rVV10 gives hexagonal GeS in P63/mmc a density of states within about 0.4 eV of the Fermi energy of 0.104 states/eV per atom and an energy relative to the rock-salt phase of 84.37 meV per atom.